r2SCAN meta-GGA predicts that orthorhombic Ba3CaO4 [Amm2, No. 38] has a spontaneous polarisation of 19.4 μC/cm², a switching barrier upper bound of 30.9 meV/atom, a polar well depth upper bound of 30.9 meV/atom, an ideal switching field upper bound of 19.7 MV/cm and a non-polar reference's energy above the crystal of 30.9 meV/atom.

HSE06 hybrid DFT predicts that rhombohedral Rb2Sr(SeO4)2 [R-3m, No. 166] has an electronic permittivity of 2.61, a refractive index of 1.62, a birefringence of 0.019, a reflectance below the gap of 0.055 and an electronic polarisability of 17.6 Å³ per formula unit.

r2SCAN meta-GGA predicts that Ba4Ti3O10 [I4/mmm] has a nearest neighbours (Ti–O) of 1.93 Å and a nearest neighbours (Ba–O) of 2.75 Å.

r2SCAN meta-GGA predicts that tetragonal Cr5Ge3 [I4/mcm, No. 140] (temp. 300 K) has a frequency below which heat is carried (50%) of 73 cm-1 and a frequency below which heat is carried (90%) of 189 cm-1.

r²SCAN + spin-orbit coupling predicts that electrons in klockmannite copper monoselenide [P63/mmc, No. 194] (remark: The undoped crystal's own electrons and holes change the coefficient by 10 μV/K or more up to 10²¹ per cm³ at 300 K, up to 10²¹ at 600 K and up to 10²¹ at 900 K, and the second set's often at heavier doping and lower temperature too. Those values, of which some even have their sign reversed, hang on the overlap, and on giving electrons and holes the same relaxation time. r2SCAN can close a real gap) has a Seebeck coefficient at 300 K (doping 1e+18 per cm³) of 8 μV/K, a Seebeck coefficient at 300 K (doping 1e+19 per cm³) of 8 μV/K, a Seebeck coefficient at 300 K (doping 1e+20 per cm³) of 8 μV/K and a Seebeck coefficient at 300 K (doping 1e+21 per cm³) of 9 μV/K.

r2SCAN meta-GGA predicts that orthorhombic LaOSe [Cmce, No. 64] has a rms displacement at 298 K (Se, a) of 0.096 Å, a rms displacement at 298 K (Se, b) of 0.115 Å and a rms displacement at 298 K (Se, c) of 0.115 Å.

r²SCAN+U predicts that orthorhombic BaMnF5 [P212121, No. 19] (temp. 300 K) has a lattice thermal conductivity within one 100 nm grain (a) of 0.87 W/(m K), a lattice thermal conductivity within one 100 nm grain (b) of 0.95 W/(m K) and a lattice thermal conductivity within one 100 nm grain (c) of 0.97 W/(m K).

r2SCAN meta-GGA gives monoclinic Na2Y2O(BO3)2 [P21/c, No. 14] (remark: without LO-TO splitting) a highest zone-center phonon frequency of 1400 cm⁻¹.

r2SCAN meta-GGA gives rhombohedral Ba3YIrO6 [R-3c, No. 167] (temp. 300 K) a cubic forces at classical thermal displacements percent of harmonic of 16, a four phonon percent of heat carrying phonons scattering of 4 and a tunnelling percent of conductivity of 5.

r²SCAN and HSE06 predicts that trigonal Zn3MnS4 [P3m1, No. 156] (remark: signs depend on the cell's orientation) has a piezoelectric stress coefficient (e15) of 0.12 C/m², a piezoelectric stress coefficient (e22) of -0.02 C/m², a piezoelectric stress coefficient (e31) of 0.13 C/m² and a piezoelectric stress coefficient (e33) of -0.17 C/m².

r2SCAN meta-GGA predicts that GdWO4Br [P-1] (remark: without LO-TO splitting) has a highest zone-center phonon frequency of 988 cm⁻¹.

HSE06 + spin-orbit coupling predicts that holes in YOF [Pnma] has a Seebeck coefficient at 300 K (doping 1e+18 per cm³) of 696 μV/K, a Seebeck coefficient at 300 K (doping 1e+19 per cm³) of 499 μV/K, a Seebeck coefficient at 300 K (doping 1e+20 per cm³) of 310 μV/K and a Seebeck coefficient at 300 K (doping 1e+21 per cm³) of 173 μV/K.